Within DFT (r2SCAN), lanthanum rhodium gallium silicide (LaRh2GaSi) (No. 129) is found to have a La 5d electron count per atom (filled states) of 2.1, a centroid of the occupied La 5d PDOS (EF = 0) of -2.90 eV, a La 4f electron count per atom (filled states) of 0.2, a centroid of the occupied La 4f PDOS (EF = 0) of -2.04 eV, a Rh 4d electron count per atom (filled states) of 8.4 and a centroid of the occupied Rh 4d PDOS (EF = 0) of -2.96 eV.

Within DFT (r2SCAN), LiSmSn2 (Cmcm) is found to have a reflectance dip wavelength of 460 nm and a reflectivity at the dip of 49 %.

SrGeWO6 (No. 149) was studied in DFT (r2SCAN), where its E_above_hull equals 90 meV per atom, its cohesive energy of the solid equals 5.85 eV atom⁻¹, its mass per unit volume equals 6.05 g/cm3 and its spin-orbit-corrected formation energy per atom equals -2.436 eV atom⁻¹.

lanthanum scandium aluminum oxide (La2ScAlO) (No. 123) was studied in DFT (r2SCAN), where its shortest Sc–O bond length equals 2.13 angstrom, its shortest La–O bond length equals 2.59 angstrom and its shortest La–Al bond length equals 3.36 angstrom.